When the reaction Mo(PhEt)2 → Mo(PhEt)* + PhEt (Mo(PhEt)2 = bis(ethylbenzene)molybdenum) on methyl-terminated amorphous SiO₂ with residual OH (2.8 Si-CH₃ and 1.4 OH per nm²), a model of SiOCH (lateral cell area: 1.45 nm²) is calculated with optB88-vdW//r2SCAN+rVV10 (remark: r2SCAN+rVV10 missed its lab check on barriers; a higher saddle may lie on the way; a lower path may exist; an approximate top, which may be no true saddle; one patch of a glass that a learned potential made; the saddle covers only part of the step; the saddle may be that of another motion; the slab may have a lower form), the activation barrier (from the adsorbed state) is 2.28 eV and the transition-state energy (relative to the separated reactants) is 1.18 eV.